Simulation summary

Calculations on the band of the Si-N stretch of NH2 bonded to Si (mixed with the motion of the slab's own bonds; one mode per cell) at the reacting site after the step NH3(g) → NH2* + H* (at two bonded surface atoms (bare Si and bare Si)) on Si(110) slab with H atoms on the remaining surface sites (computational cell 1.3 nm² in area) with GGA-PBEsol (remark: the product may have lower forms) yield a band position (harmonic approximation) of 807 1/cm.